Relaxed structures from a DFT study of Ta on Si's site at the perfect screw dislocation in Si (Fd-3m)

They can include metastable forms and reference structures, such as a clean host or a free molecule. Learned potentials proposed many of the starting structures, and made any amorphous part.

The defect in the dipole's cell (Si575Ta, net moment 1 μB), relaxed in r2SCAN:
576
Lattice="20.3435 -18.8596 1.9249 19.8426 18.8596 -1.9245 0 0 15.3992" pbc="T T T"
Si 28.891 9.809 -0.956
Si 13.28 8.983 -0.717
Si 26.659 9.061 -0.739
Si 13.277 6.622 -0.639
Si 15.503 9.776 -0.561
Si 24.411 13.011 -0.575
Si 17.765 5.876 -0.461
Si 24.442 5.921 -0.527
Si 19.974 9.04 -0.494
Si 22.195 9.845 -0.534
Si 15.501 12.133 -0.534
Si 22.188 12.204 -0.484
Si 17.72 12.936 -0.451
Si 19.983 6.683 -0.447
Si 17.793 3.521 -0.317
Si 17.704 15.291 -0.32
Si 19.913 16.106 -0.293
Si 19.833 18.457 -0.052
Si 15.74 0.362 -0.026
Si 22.283 0.413 -0.035
Si 39.034 0.385 -0.002
Si 13.574 -0.453 0.051
Si 26.67 -0.365 0.07
Si 5.589 0.441 0.081
Si 24.654 -3.509 0.398
Si 13.506 -2.813 0.361
Si 28.768 0.555 0.422
Si 5.482 2.786 0.358
Si 34.526 3.48 0.395
Si 26.874 -2.69 0.537
Si 32.309 2.673 0.529
Si 11.321 -3.703 0.645
Si 7.715 3.508 0.607
Si 11.307 -6.023 0.719
Si 7.709 5.884 0.7
Si 29.152 -6.66 0.827
Si 30.011 6.671 0.851
Si 30.021 9.029 0.924
Si 9.055 -6.69 1.044
Si 9.924 6.653 1.043
Si 9.926 9.018 0.959
Si 31.367 -5.882 1.147
Si 31.376 -3.507 1.222
Si 27.757 6.014 1.177
Si 12.162 9.764 1.17
Si 25.547 9.849 1.234
Si 12.205 2.679 1.349
Si 27.74 3.698 1.255
Si 14.41 5.845 1.333
Si 25.545 12.213 1.298
Si 6.762 -2.664 1.38
Si 16.633 6.645 1.438
Si 23.325 6.706 1.408
Si 16.626 9.002 1.382
Si 23.319 9.064 1.374
Si 18.847 9.806 1.43
Si 14.385 12.911 1.382
Si 4.542 -3.485 1.5
Si 33.603 -2.79 1.52
Si 25.564 2.797 1.55
Si 14.428 3.486 1.489
Si 21.105 5.904 1.486
Si 18.837 12.163 1.47
Si 21.055 12.969 1.464
Si 10.288 -0.549 1.607
Si 18.917 2.735 1.644
Si 21.128 3.548 1.624
Si 21.027 15.323 1.605
Si 23.335 -0.38 1.946
Si 33.523 -0.448 1.854
Si 2.183 0.415 1.904
Si 12.41 0.355 1.887
Si 18.988 0.386 1.918
Si 25.496 0.441 1.892
Si 35.73 0.364 1.924
Si 16.783 -0.431 1.962
Si 6.668 -0.34 2.03
Si 19.146 -16.124 2.177
Si 21.359 -15.308 2.2
Si 21.284 -3.541 2.211
Si 16.835 -2.785 2.188
Si 21.342 -12.953 2.331
Si 19.089 -6.701 2.339
Si 21.308 -5.895 2.348
Si 14.623 -3.59 2.292
Si 23.496 -2.724 2.258
Si 35.659 2.709 2.267
Si 4.355 3.572 2.284
Si 16.881 -12.218 2.374
Si 23.561 -12.15 2.406
Si 16.875 -9.861 2.424
Si 23.564 -9.792 2.438
Si 19.096 -9.057 2.381
Si 14.633 -5.946 2.421
Si 14.658 -13.02 2.466
Si 25.792 -6.629 2.51
Si 10.157 -2.774 2.514
Si 12.413 -9.093 2.623
Si 25.784 -8.985 2.573
Si 12.418 -6.744 2.631
Si 28.045 -3.49 2.569
Si 31.157 3.497 2.568
Si 28.027 -5.859 2.69
Si 8.81 2.866 2.655
Si 31.152 5.859 2.703
Si 8.706 0.56 2.932
Si 28.774 0.597 2.889
Si 28.894 9.832 2.903
Si 7.936 -5.868 3.035
Si 11.057 5.849 3.037
Si 32.513 -6.743 3.073
Si 28.905 2.904 3.1
Si 13.283 8.983 3.14
Si 26.659 9.088 3.144
Si 7.947 -3.498 3.155
Si 30.26 -2.758 3.157
Si 11.059 3.482 3.181
Si 13.286 6.626 3.217
Si 26.654 6.737 3.155
Si 24.437 5.938 3.336
Si 15.505 9.778 3.292
Si 22.193 9.837 3.314
Si 15.5 12.135 3.321
Si 24.409 12.998 3.263
Si 34.721 -3.594 3.437
Si 17.759 5.868 3.388
Si 19.98 6.676 3.401
Si 19.971 9.033 3.355
Si 22.187 12.195 3.362
Si 17.718 12.94 3.404
Si 36.931 -2.785 3.546
Si 3.392 -2.718 3.484
Si 15.568 2.701 3.477
Si 17.786 3.512 3.533
Si 24.45 3.584 3.467
Si 17.693 15.296 3.538
Si 22.243 2.77 3.573
Si 19.902 16.108 3.565
Si 3.224 -0.378 3.825
Si 36.888 -0.433 3.797
Si 26.757 -0.328 3.77
Si 15.618 0.359 3.841
Si 39.086 0.384 3.843
Si 19.81 18.456 3.849
Si 13.39 -0.457 3.937
Si 20.104 -0.401 3.873
Si 5.394 0.434 3.902
Si 22.29 0.422 3.855
Si 32.518 0.366 3.873
Si 22.487 -16.095 4.1
Si 18.031 -15.343 4.141
Si 17.956 -3.568 4.129
Si 20.167 -2.753 4.107
Si 30.402 -0.55 4.099
Si 24.64 -3.488 4.242
Si 13.496 -2.802 4.212
Si 5.464 2.793 4.211
Si 18.007 -12.986 4.277
Si 24.683 -12.934 4.333
Si 20.226 -12.18 4.267
Si 20.22 -9.822 4.308
Si 22.442 -9.018 4.349
Si 15.757 -6.725 4.334
Si 22.438 -6.659 4.298
Si 17.976 -5.923 4.258
Si 34.527 3.491 4.254
Si 13.54 -12.237 4.438
Si 15.759 -9.082 4.366
Si 24.66 -5.851 4.39
Si 26.857 -2.665 4.352
Si 32.307 2.69 4.394
Si 26.907 -12.153 4.503
Si 13.54 -9.885 4.503
Si 26.909 -9.798 4.514
Si 11.263 -3.525 4.461
Si 7.652 3.681 4.494
Si 11.269 -5.9 4.556
Si 7.665 6 4.566
Si 29.148 -6.689 4.675
Si 30.021 6.663 4.694
Si 29.138 -9.046 4.754
Si 9.926 9.022 4.811
Si 30.022 9.024 4.768
Si 9.053 -6.665 4.904
Si 9.918 6.664 4.889
Si 31.402 -6.026 4.98
Si 31.424 -3.705 5.015
Si 27.796 5.923 5.033
Si 12.165 9.749 5.038
Si 27.797 3.563 5.115
Si 25.53 9.878 5.092
Si 6.773 -2.697 5.2
Si 12.215 2.649 5.228
Si 14.408 5.836 5.19
Si 16.627 8.998 5.233
Si 23.314 9.068 5.229
Si 25.53 12.23 5.157
Si 14.382 12.911 5.241
Si 4.551 -3.504 5.338
Si 14.434 3.472 5.348
Si 21.1 5.906 5.339
Si 16.633 6.64 5.289
Si 23.317 6.71 5.267
Si 18.85 9.805 5.279
Si 18.843 12.162 5.318
Si 21.064 12.971 5.312
Si 33.602 -2.813 5.361
Si 25.581 2.799 5.392
Si 8.687 0.531 5.455
Si 18.916 2.737 5.495
Si 21.127 3.551 5.479
Si 21.038 15.328 5.45
Si 33.664 -0.459 5.71
Si 6.566 -0.373 5.734
Si 25.676 0.455 5.702
Si 16.8 -0.43 5.774
Si 23.462 -0.366 5.786
Si 2.179 0.411 5.817
Si 18.997 0.387 5.759
Si 35.826 0.356 5.776
Si 12.304 0.324 5.88
Si 19.162 -16.125 6.028
Si 21.373 -15.316 6.05
Si 16.836 -2.782 6.033
Si 14.623 -3.591 6.139
Si 21.293 -3.528 6.065
Si 23.506 -2.712 6.112
Si 35.673 2.698 6.112
Si 4.348 3.569 6.143
Si 21.35 -12.96 6.181
Si 16.885 -12.21 6.227
Si 19.101 -9.049 6.234
Si 19.095 -6.693 6.193
Si 21.315 -5.885 6.2
Si 14.664 -13.011 6.326
Si 23.569 -12.157 6.257
Si 16.88 -9.853 6.277
Si 23.563 -9.801 6.287
Si 14.636 -5.945 6.263
Si 12.411 -9.084 6.447
Si 25.789 -9.021 6.416
Si 12.412 -6.728 6.434
Si 25.783 -6.659 6.35
Si 28.002 -3.513 6.379
Si 8.819 2.754 6.362
Si 31.142 3.493 6.432
Si 28.007 -5.877 6.527
Si 10.167 -2.882 6.507
Si 30.392 -0.596 6.575
Si 31.144 5.859 6.556
Si 28.893 9.818 6.75
Si 30.254 -2.902 6.84
Si 10.268 -0.576 6.783
Si 32.519 -6.768 6.948
Si 7.919 -5.861 6.897
Si 11.041 5.847 6.881
Si 7.918 -3.496 7.035
Si 28.922 2.805 7.023
Si 11.028 3.479 7.004
Si 26.654 6.738 6.967
Si 13.281 8.974 7.002
Si 26.657 9.084 6.973
Si 13.277 6.616 7.071
Si 15.504 9.772 7.141
Si 24.412 13.01 7.129
Si 17.765 5.877 7.241
Si 24.445 5.929 7.182
Si 19.974 9.04 7.208
Si 22.195 9.846 7.169
Si 15.503 12.129 7.17
Si 22.189 12.204 7.217
Si 34.71 -3.593 7.291
Si 3.413 -2.721 7.326
Si 15.584 2.707 7.336
Si 24.466 3.572 7.32
Si 19.983 6.683 7.255
Si 17.721 12.934 7.251
Si 36.915 -2.783 7.407
Si 22.256 2.767 7.421
Si 17.795 3.522 7.387
Si 17.699 15.289 7.381
Si 19.909 16.105 7.408
Si 32.384 0.288 7.587
Si 3.364 -0.377 7.684
Si 20.13 -0.396 7.721
Si 26.703 -0.353 7.725
Si 36.81 -0.439 7.721
Si 15.74 0.365 7.679
Si 22.354 0.419 7.697
Si 39.015 0.377 7.731
Si 19.833 18.456 7.662
Si 13.574 -0.451 7.753
Si 5.59 0.44 7.783
Si 28.831 0.573 7.82
Si 22.477 -16.095 7.967
Si 18.038 -15.341 7.988
Si 17.957 -3.559 7.98
Si 20.173 -2.749 7.961
Si 18.011 -12.987 8.126
Si 20.229 -12.18 8.114
Si 22.44 -6.661 8.147
Si 17.973 -5.916 8.109
Si 24.647 -3.5 8.087
Si 13.509 -2.811 8.063
Si 5.482 2.785 8.06
Si 34.518 3.459 8.092
Si 24.682 -12.935 8.195
Si 20.223 -9.824 8.157
Si 15.756 -9.079 8.218
Si 22.444 -9.019 8.197
Si 15.752 -6.721 8.186
Si 24.662 -5.859 8.234
Si 26.865 -2.687 8.207
Si 32.303 2.626 8.209
Si 13.531 -12.225 8.29
Si 11.322 -3.7 8.347
Si 7.715 3.509 8.308
Si 26.898 -12.136 8.402
Si 13.528 -9.861 8.351
Si 26.902 -9.787 8.391
Si 11.31 -6.019 8.421
Si 7.708 5.884 8.401
Si 29.132 -6.682 8.521
Si 29.136 -9.044 8.608
Si 30.024 6.669 8.55
Si 30.026 9.029 8.625
Si 9.057 -6.684 8.747
Si 9.924 6.654 8.745
Si 9.924 9.018 8.661
Si 31.373 -5.99 8.82
Si 31.412 -3.652 8.795
Si 27.776 3.688 8.928
Si 27.775 6.008 8.87
Si 12.156 9.774 8.886
Si 25.547 9.851 8.946
Si 12.204 2.679 9.05
Si 14.409 5.847 9.042
Si 25.546 12.216 9.005
Si 6.763 -2.664 9.08
Si 16.632 6.646 9.139
Si 23.326 6.708 9.114
Si 16.626 9.003 9.085
Si 23.319 9.066 9.077
Si 18.847 9.807 9.131
Si 14.381 12.915 9.082
Si 4.544 -3.486 9.202
Si 33.577 -2.801 9.213
Si 14.426 3.488 9.193
Si 21.107 5.904 9.188
Si 18.838 12.162 9.171
Si 21.056 12.969 9.164
Si 10.287 -0.548 9.306
Si 18.922 2.736 9.346
Si 25.603 2.805 9.252
Si 21.134 3.547 9.327
Si 21.027 15.323 9.304
Si 33.291 -0.484 9.636
Si 2.184 0.416 9.61
Si 12.407 0.355 9.586
Si 19 0.386 9.619
Si 25.681 0.457 9.64
Si 16.791 -0.431 9.661
Si 23.468 -0.36 9.686
Si 6.673 -0.339 9.729
Si 35.571 0.324 9.653
Si 19.137 -16.129 9.891
Si 21.353 -15.312 9.907
Si 21.303 -3.529 9.917
Si 16.838 -2.784 9.89
Si 21.338 -12.956 10.036
Si 19.096 -6.697 10.04
Si 21.317 -5.887 10.05
Si 14.625 -3.589 9.993
Si 23.524 -2.713 9.965
Si 35.611 2.672 9.982
Si 4.356 3.576 9.985
Si 16.877 -12.225 10.075
Si 23.559 -12.151 10.108
Si 16.876 -9.865 10.125
Si 23.562 -9.792 10.139
Si 19.098 -9.056 10.082
Si 14.635 -5.944 10.122
Si 14.654 -13.035 10.165
Si 25.788 -6.626 10.204
Si 28.041 -3.478 10.222
Si 10.156 -2.773 10.214
Si 29.118 0.536 10.249
Si 12.417 -9.091 10.326
Si 25.784 -8.984 10.272
Si 12.42 -6.742 10.333
Si 31.173 3.459 10.262
Si 28.022 -5.856 10.386
Si 8.812 2.868 10.355
Si 31.153 5.83 10.398
Si 30.327 -2.782 10.612
Si 8.709 0.562 10.632
Si 28.895 9.825 10.604
Si 7.936 -5.867 10.739
Si 28.928 2.817 10.746
Si 11.058 5.852 10.739
Si 32.503 -6.729 10.794
Si 26.666 9.066 10.847
Si 7.947 -3.497 10.857
Si 11.06 3.485 10.882
Si 13.282 6.638 10.925
Si 26.669 6.706 10.859
Si 13.277 9.001 10.853
Si 24.444 5.929 11.035
Si 15.504 9.783 10.992
Si 22.192 9.838 11.015
Si 15.497 12.14 11.021
Si 24.409 13 10.966
Si 34.712 -3.591 11.131
Si 17.758 5.869 11.087
Si 19.978 6.677 11.1
Si 19.971 9.034 11.054
Si 22.187 12.196 11.063
Si 17.716 12.942 11.102
Si 36.921 -2.784 11.244
Si 3.393 -2.717 11.183
Si 15.567 2.699 11.175
Si 17.784 3.513 11.23
Si 24.466 3.574 11.168
Si 17.692 15.298 11.233
Si 22.255 2.767 11.274
Si 19.902 16.109 11.261
Si 3.235 -0.377 11.522
Si 36.834 -0.431 11.486
Si 15.612 0.356 11.534
Si 39.051 0.381 11.537
Si 19.817 18.459 11.526
Si 13.385 -0.459 11.633
Si 20.124 -0.403 11.566
Si 26.955 -0.326 11.604
Si 5.402 0.437 11.6
Si 22.321 0.417 11.552
Si 31.97 0.143 11.679
Si 22.488 -16.094 11.803
Si 17.994 -15.366 11.847
Si 17.959 -3.571 11.829
Si 20.172 -2.755 11.809
Si 13.493 -2.804 11.911
Si 5.47 2.796 11.91
Si 17.989 -13.006 11.981
Si 24.686 -12.929 12.034
Si 20.213 -12.189 11.97
Si 20.216 -9.829 12.009
Si 22.441 -9.02 12.05
Si 15.757 -6.731 12.034
Si 22.441 -6.659 11.999
Si 17.976 -5.927 11.958
Si 24.651 -3.492 11.952
Si 34.433 3.412 11.961
Si 13.535 -12.253 12.137
Si 15.755 -9.089 12.066
Si 24.669 -5.854 12.094
Si 26.894 -2.685 12.065
Ta 29.523 -1.031 12.124
Si 32.195 2.542 12.122
Si 26.91 -12.144 12.204
Si 13.538 -9.898 12.204
Si 26.914 -9.786 12.214
Si 11.261 -3.527 12.161
Si 7.656 3.688 12.193
Si 11.268 -5.902 12.257
Si 7.67 6.008 12.265
Si 29.147 -6.665 12.369
Si 30.019 6.634 12.39
Si 29.144 -9.029 12.453
Si 9.93 9.037 12.508
Si 30.018 9.002 12.465
Si 9.052 -6.67 12.604
Si 9.922 6.676 12.588
Si 31.371 -5.917 12.667
Si 31.422 -3.553 12.679
Si 27.809 5.841 12.724
Si 12.152 9.811 12.736
Si 27.826 3.449 12.822
Si 25.533 9.87 12.788
Si 6.772 -2.695 12.9
Si 12.215 2.649 12.926
Si 14.409 5.834 12.887
Si 16.627 9.001 12.931
Si 23.314 9.066 12.926
Si 25.532 12.225 12.854
Si 14.379 12.925 12.937
Si 4.55 -3.502 13.038
Si 14.434 3.47 13.045
Si 21.1 5.906 13.035
Si 16.632 6.641 12.988
Si 23.318 6.708 12.962
Si 18.849 9.806 12.978
Si 18.842 12.164 13.016
Si 21.062 12.973 13.011
Si 33.621 -2.783 13.065
Si 25.585 2.765 13.093
Si 21.038 15.33 13.148
Si 8.689 0.533 13.154
Si 18.912 2.736 13.189
Si 21.123 3.551 13.171
Si 6.569 -0.371 13.434
Si 33.547 -0.428 13.354
Si 18.982 0.384 13.437
Si 25.678 0.423 13.435
Si 35.745 0.359 13.448
Si 16.789 -0.436 13.46
Si 23.456 -0.379 13.497
Si 2.184 0.415 13.504
Si 12.303 0.324 13.578
Si 19.151 -16.128 13.726
Si 21.366 -15.316 13.748
Si 16.83 -2.787 13.728
Si 14.618 -3.596 13.836
Si 21.294 -3.538 13.765
Si 23.512 -2.722 13.823
Si 35.652 2.697 13.804
Si 4.353 3.574 13.839
Si 21.349 -12.959 13.88
Si 16.85 -12.245 13.928
Si 19.087 -9.065 13.934
Si 19.088 -6.705 13.893
Si 21.31 -5.895 13.901
Si 14.621 -13.07 14.027
Si 23.57 -12.153 13.956
Si 16.863 -9.879 13.977
Si 23.568 -9.795 13.988
Si 14.632 -5.952 13.961
Si 12.405 -9.097 14.146
Si 25.797 -9.009 14.118
Si 12.408 -6.738 14.133
Si 25.796 -6.643 14.057
Si 28.047 -3.478 14.107
Si 8.821 2.757 14.06
Si 31.098 3.463 14.146
Si 28.027 -5.857 14.232
Si 10.165 -2.882 14.207
Si 31.124 5.834 14.264
Si 10.268 -0.576 14.483
Si 30.397 -0.421 14.517
Si 32.49 -6.68 14.649
Si 7.919 -5.863 14.595
Si 30.283 -2.781 14.575
Si 11.042 5.85 14.578
Si 26.659 6.708 14.649
Si 7.916 -3.497 14.734
Si 11.03 3.481 14.702
Si 28.9 2.743 14.808
Si 34.717 -3.582 14.989
Si 3.412 -2.719 15.024
Si 15.584 2.703 15.032
Si 24.455 3.564 15.009
Si 36.923 -2.779 15.105
Si 22.241 2.764 15.113
Si 32.452 0.348 15.342
Si 3.363 -0.375 15.378
Si 20.08 -0.405 15.4
Si 36.835 -0.43 15.357
Si 22.482 -16.091 15.661
Si 18.022 -15.345 15.682
Si 17.946 -3.568 15.675
Si 20.159 -2.756 15.653
Si 18.003 -12.991 15.823
Si 20.223 -12.183 15.811
Si 22.438 -6.666 15.848
Si 17.965 -5.925 15.806
Si 24.687 -12.929 15.893
Si 20.22 -9.828 15.855
Si 15.746 -9.089 15.915
Si 22.442 -9.022 15.896
Si 15.745 -6.73 15.883
Si 24.661 -5.865 15.941
Si 13.512 -12.244 15.99
Si 13.519 -9.877 16.049
Si 26.904 -12.128 16.101
Si 26.911 -9.776 16.092
Si 29.146 -9.027 16.307
